Simulation summary

## Li2HfN2 [P63mc]
r²SCAN results
ρ_calc: 7.20 g/cm³
energy of cohesion: 5.00 eV atom⁻¹

## HfS2 [P-3m1]
r²SCAN results
ρ_calc: 5.70 g/cm³
decomposition energy (negative if stable): -96 meV atom⁻¹
energy of cohesion: 5.89 eV atom⁻¹
experiment: density = 6.18 g/cm³ (pycnometry)

## CdSiP2 [I-42d]
GGA-PBE results
ρ_calc: 3.88 g/cm³
decomposition energy (negative if stable): -82 meV atom⁻¹
energy of cohesion: 3.29 eV atom⁻¹
experiment: density = 4 g/cm³ (chalcopyrite)

## C3 Ru2 Sc3 [#63]
r²SCAN results
ρ_calc: 6.05 g/cm³
decomposition energy (negative if stable): 308 meV atom⁻¹
energy of cohesion: 6.19 eV atom⁻¹
density of states at the Fermi level: 0.35 per eV per atom